NbO [Pm-3m] by r²SCAN+rVV10 → density of states within about 0.4 eV of the Fermi level 0.367 states/eV per atom
NiPt4Sr2Ge3 [P-4m2] by r2SCAN → density of states within about 0.4 eV of the Fermi level 0.667 states/eV per atom
PdCu7 [Fm-3m] by PBEsol → density of states within about 0.4 eV of the Fermi level 0.278 states/eV per atom
CoTa2 [I4/mcm], Ni_Ta center, 1 out of 16 by r²SCAN+rVV10 → density of states within about 0.4 eV of the Fermi level 0.833 states/eV per atom
CuRu4Nb3 [I4/mmm] by r²SCAN+D3(BJ) → density of states within about 0.4 eV of the Fermi level 0.427 states/eV per atom
Ti4C3Bi [R-3m] by r²SCAN+SOC (remark: doubtful: the average over energy may be far from the value at the Fermi level itself, and can even change the other way) → density of states within about 0.4 eV of the Fermi level 0.551 states/eV per atom
TaRu5Al4 [P-1] by r²SCAN+SOC → density of states within about 0.4 eV of the Fermi level 0.577 states/eV per atom
AlTa6Ge [Pm-3], Sb_Ge center, 1 out of 4 by r²SCAN+SOC → density of states within about 0.4 eV of the Fermi level 0.982 states/eV per atom
CuTa4Te4Se4 [I-4m2] by optB88-vdW → density of states within about 0.4 eV of the Fermi level 0.663 states/eV per atom
Ni5CoFe5Mn [P4mm] by LDA → density of states within about 0.4 eV of the Fermi level 1.144 states/eV per atom, spin polarisation near the Fermi level -4.10 %, largest spin moment on one atom 2.364 μB
YSc3Pt4Ag4 [Cm] by BEEF-vdW → density of states within about 0.4 eV of the Fermi level 0.519 states/eV per atom
In3Mg5Sr2 [P-4m2] by PBEsol → density of states within about 0.4 eV of the Fermi level 0.473 states/eV per atom